Compound	Symmetry	Method	Result
MgFe2O(PO4)2	Pnma	r²SCAN+U	formation energy -2.33 eV per atom
ScNi4Sn	F-43m	r2SCAN	formation energy -0.38 eV per atom
AlGeTe	R-3m	HSE06	size of the change in the HSE06 band gap for 1% of stretch in the plane 286 meV
ordered Ba0.5Sr0.5CaSiO4	#147	r2SCAN	bulk modulus 70 GPa